Calculated properties

- cubic Ba2MgUO6 (Fm-3m): r2SCAN volume per atom 14.7 Å³ per atom
- HfNb$_4$ (C2/m, #12): HSEsol volume per atom 18.3 Å³ per atom
- NbW$_2$MoS$_8$ (Pmm2, #25), [001], [100] shear strain component = +1.2%: PBEsol+DMFT maximum PM-phase persistent d-shell moment 0.122 μB, largest instantaneous d-shell magnetic moment 1.738 μB, quasi-particle mass in units of the bare band mass 1.086
- Ga3B2P2Sb3 (I-4m2): SevenNet-l3i5 (machine-learned potential) (remark: doubtful: it relaxed to a cell whose proportions differ from the given one's by over 8%) C$_{44}$ 34.83 GPa, Hill-averaged Poisson ratio 0.276, Vickers hardness (empirical model) 3.968 GPa, longitudinal sound velocity v$_l$ (polycrystalline) 4.004 km s⁻¹, v$_t$ (polycrystal) 2.229 km s⁻¹, Debye temperature derived from elastic moduli 269.3 K
- SnWO$_5$ (C2, #5), +2% strain applied along the [010] axis: r2SCAN longest center-to-vertex distance in the W coordination polyhedron 2.117 Å, ⟨ε$_⊥$⟩ -0.558 %
- C$_7$H$_8$N$_4$Te (P2$_1$, #4): HSE06+D3 computed band gap 2.43 eV
- C$_4$H$_5$BrClN$_3$ (P-1, #2), pressurized to 1 GPa: HISS computed smallest direct gap 3.726 eV
- V$_4$Mo$_3$Co (P4/mmm, #123): r2SCAN computed band gap 0.00 eV